Computed values

* second intermediate (Int2) in aqueous F⁻ cleavage of the Al-N bond in the Al(NH2)2(NH3)-NHAl(NH2)2(NH3) AlN cluster model, 3 further explicit waters, etchant at 1 mol/L, a path on which the metal first binds the new group; at this point: with the bond whole and a new group other than water on the metal: B3LYP-D4/C-PCM r(Al–N_leaving) 2.077 angstrom
* reactant complex of the gas-phase ligand exchange Sb(N(CH3)2)3 + Al(CH3)3 → Sb(N(CH3)2)2(CH3) + Al(N(CH3)2)(CH3)2, singlet state: ωB97X-D3(BJ) aluminum–nitrogen distance for the bond that the reaction forms 2.03 angstrom, bond order (Mayer) of the Al–N bond formed on going from reactants to products 0.46
* isolated-molecule (gas-phase) reaction Al(CH3CH(CH3)O)(CH3)2 + N2H4 → Al(CH3CH(CH3)O)(NH2NH)(CH3) + CH4: ωB97X-D3(BJ) length of the newly formed Al–N bond in the first product 1.82 angstrom, Mayer bond order of the first product's new aluminum–nitrogen bond 1.41, charge on Al in the first product from Hirshfeld population analysis 0.55 e, length of the newly formed H–C bond in the second product 1.10 angstrom, Mayer bond index for the H-C bond formed in the second product 1.00